Computed values

monoclinic intermetallic MoRu2 in C2/c | DFT (PBEsol) | mean distance from the Ru site to its 12 nearest neighbours: 2.704 Å
monoclinic intermetallic RuAl7 in P2/m | DFT (r2SCAN) | mean distance from the Ru site to its 12 nearest neighbours: 2.732 Å